Crystal; Symmetry; Theory; Result
Tl₂KCsCl₄; P2/m; r2SCAN+rVV10; formation enthalpy -1.72 eV/atom
Cs2KCu2Cl6; C2/m; r2SCAN+U+rVV10; "Cs 5p orbital occupancy per atom 6.0; occupied Cs 5p band center relative to the Fermi level -7.32 eV; K 3p orbital occupancy per atom 6.0; occupied K 3p band center relative to the Fermi level -12.50 eV; Cu 3d orbital occupancy per atom 9.6; occupied Cu 3d band center relative to the Fermi level -2.85 eV"